Simulation summary

| Formula | Case | Theory | Remark | Result |
|---|---|---|---|---|
| oxygen-deficient ferroelectric o-phase ZrO2 (Pca2_1), uncompensated, O-site vacancy fraction 6.25% | stress-free, Zr32O60 cell | r2SCAN+rVV10 | not checked against measurements | Hill bulk modulus, B_H 190 GPa; arithmetic mean of the Voigt and Reuss shear moduli 102 GPa |
| bare W(110) | reaction [C4H12NSi]* + MoCp2H2 → H* + [C4H12NSi]MoH(C5H5)2* (MoCp2H2 = bis(cyclopentadienyl)dihydridomolybdenum) at a full inhibitor layer of bis(dimethylamino)dimethylsilane (bound by SiMe2(NMe2)2 → SiC4H12N* + C2H6N*; 1.3 per nm²), 1.48 nm² cell, gas at 10 Pa | transition-state theory on rev-vdW-DF2//r2SCAN+rVV10 | not checked against measurements; from a constrained structure, not a true saddle; with estimated vibrations | log10 of the forward rate constant from the adsorbed state (s⁻¹) at 250 °C -13.3 |